Computed values

Within r2SCAN+U, MgCoGeO4 (Imma) is found to have a mean Bader basin volume (Mg) of 5.4 Å³, a mean Bader basin volume (Co) of 9.0 Å³, a mean Bader basin volume (Ge) of 6.2 Å³ and a mean Bader basin volume (O) of 13.2 Å³.
Within r2SCAN+U, La2MgMoO6 (lanthanum magnesium molybdenum oxide) (#2) is found to have a net moment of 0.00 μB per atom.
Ba4GeN4 (P-1) was studied in r2SCAN, where its elastic constant (C24) equals 1.2 GPa, its elastic constant (C25) equals 0.0 GPa, its elastic constant (C26) equals -2.1 GPa, its elastic constant (C34) equals 2.9 GPa, its elastic constant (C35) equals -10.7 GPa and its elastic constant (C36) equals -3.8 GPa.
Within r2SCAN, Rb2Cu2TiS4 (rubidium copper titanium sulfide) (#132) is found to have a field gradient Vzz (S) of 5.22 ×10²¹ V/m², a field gradient's asymmetry (S) of 0.46, a quadrupole coupling size (S) of 8.76 MHz and a highest NQR line (S) of 4.53 MHz.
Zr8Pd3Au (P4/mmm) was studied in r2SCAN, where its mean Bader charge (Pd) equals -1.55 e and its mean Bader charge (Au) equals -1.50 e.
FeVTe2 (P21/c) was studied in r2SCAN+rVV10, where its net moment equals 0.00 μB per atom.
V6O5F19 (P1) was studied in r2SCAN+U+rVV10, where its bulk over shear modulus equals 1.19, its longitudinal sound speed equals 4.31 km/s, its transverse sound speed equals 2.71 km/s, its mean sound speed equals 2.98 km/s, its Debye temperature equals 389 K and its minimum lattice thermal conductivity equals 1.0 W/(m K).
Within r2SCAN, CsAgAc2F8 (P2/m) is found to have a distance to the next valence band of 0.54 eV.
Within r2SCAN, NpIr2 (Fd-3m) is found to have an absorption of a small sphere in water (400 to 700 nm) of 11 μm²/μm³ and an absorption of a small sphere in water (700 to 1350 nm) of 3.3 μm²/μm³.
Tl2(HF2)2F (#2) was studied in HSE06, where its calculated least direct gap equals 3.80 eV, its calculated band gap with spin-orbit coupling equals 3.56 eV and its calculated least direct gap with spin-orbit coupling equals 3.82 eV.
Within r2SCAN, Ba2Sr2Sn15 intermetallic (#166) is found to have a states at the Fermi level per eV per atom of its element (Ba 5d) of 0.49, a states at the Fermi level per eV per atom of its element (Sr 4d) of 0.40, a states at the Fermi level per eV per atom of its element (Sn 5s) of 0.096 and a states at the Fermi level per eV per atom of its element (Sn 5p) of 0.46.
Al2C (aluminum carbide) (#164) was studied in r2SCAN (remark: metallic, and in good metals electrons carry most of the heat), where its electronic thermal conductivity by Wiedemann Franz at 300 K (PBEsol) equals 58 W/(m K), its bulk over shear modulus equals 1.33, its longitudinal sound speed equals 9.52 km/s, its transverse sound speed equals 5.84 km/s, its mean sound speed equals 6.45 km/s, its Debye temperature equals 833 K and its minimum lattice thermal conductivity equals 2.2 W/(m K).
Within r2SCAN+rVV10, C10H4O9Sr2 (#15) is found to have an electrons per atom (filled shells, H 1s) of 0.5, a band centre from the valence band top (filled shells, H 1s) of -5.89 eV, an electrons per atom (filled shells, C 2p) of 2.4, a band centre from the valence band top (filled shells, C 2p) of -4.88 eV, an electrons per atom (filled shells, O 2p) of 4.8 and a band centre from the valence band top (filled shells, O 2p) of -2.96 eV.
Sr3Ca2Pd2 intermetallic (#12) was studied in r2SCAN, where its width of hyperbolic range equals 0.00 eV and its mean interband ε2 from 800 to 2500 nm equals 37.
Within r2SCAN+rVV10, C14H15ClO2S (#2) is found to have a gap slope with pressure of -90.9 meV/GPa, a calculated gap slope with log volume of 1.16 eV, a calculated least direct gap slope with log volume of 0.98 eV and a hydrostatic bulk modulus of 12.8 GPa.
EuBS3O12 (#15) was studied in r2SCAN shifted to the HSE06 gap, where its calculated onset above band gap equals 0.00 eV, its onset of direct absorption at 10 per μm equals 2.78 eV, its direct absorption at 589 nm equals 0.00 per μm and its efficiency of an ideal solar cell 0.5 μm thick by direct absorption equals 8.0 %.